Computed values

r2SCAN meta-GGA run on monoclinic Ba3Ir2Ga2(1 0 0) in C2/m, no. 12 finished: surface energy = 0.27 J/m²
DFT (PBE) run on AcRu2B2 in Fddd, (101) surface finished: vacuum work function = 3.40 eV
r2SCAN meta-GGA run on tetragonal AcZnSi(1 1 0) in I41md, no. 109 finished: surface energy = 1.04 J/m²
r2SCAN meta-GGA run on RaRh2 in P4332 finished: calculated electronic band gap = 0.00 eV
r2SCAN+rVV10 run on AlO(OH) in Cmc21 finished: calculated smallest valence-to-conduction band separation at the same k-point = 6.16 eV
HSE (33% exact exchange) defect energies in mass action run on Li-doped (10^20.6 cm⁻³) CdTe alloyed with 25% ZnTe and grown at 1000 °C with an anion share of 1 finished: log₁₀ of the hole density in cm⁻³ = 19.39, log10 of the compensating charge concentration in cm⁻³ = 19.95, log10 of the solid solubility limit in atoms/cm³ = 21.03, chemical-potential supersaturation = -0.0690 eV
Our DFT code (PBEsol) run on HfO2: polar orthorhombic HfO2 with 1 C and 3 Si added, and 3 Hf removed, structure 2ddf52 finished: net change in energy since the start = -0.83 eV
r2SCAN meta-GGA run on CaPtH6 in R-3m finished: magnetic moment = 0.00 μB per atom
r2SCAN meta-GGA run on orthorhombic Mn3GaAl5Ge in Cmcm, no. 63 (remark: the magnetic order is undecided) finished: magnetic moment = 0.26 μB per atom
Our DFT code (PBEsol) run on Si: silicon with 3 O added and 1 Si removed, structure 38f54e finished: net change in energy since the start = -1.06 eV
optB86b-vdW run on hexagonal zirconium diselenide in P63/mmc, no. 194 finished: calculated electronic band gap = 0.15 eV [experimental value: ZrSe2 (phase not stated): band gap = 1.2 eV (single crystal, 298 K, indirect, E perpendicular to c, optical transmission)]
r2SCAN+rVV10 run on hexagonal KAs4O6I in P6/mmm, no. 191 finished: density = 4.29 g/cm^3, energy above the convex hull of competing phases = -38 meV per atom, crystal binding energy relative to isolated atoms = 4.05 eV/atom
r2SCAN meta-GGA run on rhombohedral Ac3Ir7B2 in R-3m, no. 166 finished: magnetic moment = 0.00 μB per atom
r2SCAN+rVV10 run on rhombohedral HgHf2TiS6 in R-3, no. 148 finished: ΔEf = -1.44 eV/atom
HSE06 hybrid DFT run on B2SeS in R-3m finished: calculated smallest valence-to-conduction band separation at the same k-point = 3.66 eV
Our DFT code (rVV10) run on MOF-74(Mg) with 3 out of 6 Mg atoms replaced by Ni and H on the aromatic rings finished: E_bind(PH3) = 87.6 kJ mol⁻¹, E_bind(CO2) = 50.8 kJ mol⁻¹, restricting pore diameter = 10 Å
r2SCAN+rVV10 run on trigonal Na2CoIrS4 in P-3m1, no. 164 finished: density = 5.22 g/cm^3, energy above the convex hull of competing phases = 20 meV per atom, crystal binding energy relative to isolated atoms = 4.23 eV/atom
r2SCAN meta-GGA run on monoclinic CaCo2O4 in P21/m, no. 11 finished: density = 4.94 g/cm^3, energy above the convex hull of competing phases = -38 meV per atom, crystal binding energy relative to isolated atoms = 5.22 eV/atom
Our DFT code (PBEsol) run on GaN: GaN with 1 C and 1 O added, and 1 N removed, in charge state +2, structure c45c6a finished: net change in energy since the start = -1.30 eV
r2SCAN meta-GGA run on tetragonal HfSi2PoO8 in I-4, no. 82 finished: ΔEf = -2.67 eV/atom
VASP (PBEsol with hybrid band edges) run on BP–BAs alloy (40% BAs) doped with Be to 10^18.5 cm⁻³, grown at 900 °C, anion share 0.25 and a hydrogen partial pressure of 10^−3 bar, with a post-growth anneal at 575 °C (remark: in holes, at the solubility limit) finished: base-10 logarithm of the doping limit per cm³ = 18.63
r2SCAN+rVV10 run on monoclinic Hf2Bi in C2/m, no. 12, treated as non-magnetic finished: V/N = 24.7 A^3/atom
DFT (PBE) run on orthorhombic Sr2Pt2Zn(0 0 1) in Immm, no. 71 finished: vacuum work function = 2.22 eV
HSE06 hybrid DFT run on fourfold F beside Ge and Sr in ZrO2 at Δμ(O) = −1.2 eV finished: trap depth of the first electron = 1.25 eV, optical trap depth of the first electron = 2.71 eV